Calculated properties

RhPtCu2 (P4/mmm), neutral Cu vacancy, 32-atom cell, from the pure elements
functional: PET-OMat-S (machine-learned potential)
defect formation energy: 1.41 eV